Simulation summary

Compound  System  Theory  Remark  Atomic s spin population ρs in the PAW sphere [electrons]  p-orbital spin population in the atom's PAW sphere [electrons]  d component of the site-projected spin magnetisation (PAW sphere) [electrons]
InGaZnO4 (amorphous, quench rate = 3 K/ps)  In atom (neighbours O at 2.04, 2.07, 2.09, 2.11 and 2.34 Å; nearest metal Zn at 3.04 Å; 3.65 Å from the defect) at an O vacancy holding one H (charge 0; as H on metal; the missing O was bonded to 1 In and 2 Ga; nearest metals Ga at 1.8 Å, Ga at 2.2 Å, In at 2.4 Å, In at 3.2 Å and In at 3.7 Å)  HSE06 on r²SCAN geometries  a learned potential made the glass; it may ionize in a larger cell; this form is never the stable one in HSE06  0.007  0.001  0.000